DFT results

monoclinic TaTe₂ (space group C2/c), scheme: MBD-FI, parts: layers | HSE06 without dispersion (on r²SCAN+D4's structures) | HSE06 exfoliation energy without dispersion correction -0.7 meV/Å^2
Ba7Ca16CdBr48 (space group Cm) | r²SCAN0 | calculated bandgap energy 5.31 eV
tetragonal MoNb₄C₅ (space group I4/m) | DFT (r2SCAN) | magnetic moment 0.00 μB per atom
Pb2MnO4 (space group P42/mbc) | r²SCAN+U | magnetic moment 0.00 μB per atom
NaScSe2 (space group R-3m) | r²SCANh | calculated minimum direct energy gap 2.97 eV | calculated band gap with SOC 2.10 eV | mass density 4.09 g/cm³ | decomposition energy ΔE_d (compound minus competing phases) -141 meV per atom
Cu3Au-type InPt₃, (110) facet | DFT (r2SCAN) | E_surf 1.58 J/m2
trigonal Hf₂CI₂ (space group P3̄m1) | hybrid DFT (HSE06) | calculated bandgap energy 0.00 eV
Mg2RhP (space group P63/mmc) | DFT (r2SCAN) | mean atomic volume 16.2 Å^3/atom
BaAg2SiSe4 (space group I222) | r²SCAN+rVV10 | E_f -0.92 eV/atom
hexagonal Nb₃K₂Se₆ (space group P6₃/mcm) | DFT (PBEsol) | mean atomic volume 23.7 Å^3/atom
layered perovskite Nb₂Sr₂O₇ (space group Cmc2₁) | DFT (r2SCAN) | E_f -3.20 eV/atom
orthorhombic GaAuCa (space group Pnma) | DFT (r2SCAN) | shear elastic modulus 30 GPa | Young's modulus 79 GPa
monoclinic GaPtIr₃Ge₃ (space group Pm) | DFT (r2SCAN) | incompressibility 163 GPa
Mg2HfZrN4 (space group R-3m) | DFT (r2SCAN) | mean atomic volume 11.3 Å^3/atom
Ta4Se9 (space group Amm2) | r²SCAN+rVV10 | mean atomic volume 24.7 Å^3/atom
monoclinic Be₄Mg₃Te₇ (space group C2) | HSE06 with spin-orbit coupling where it matters, at 300 K | hole density-of-states effective mass (HSE06) 0.62 mₑ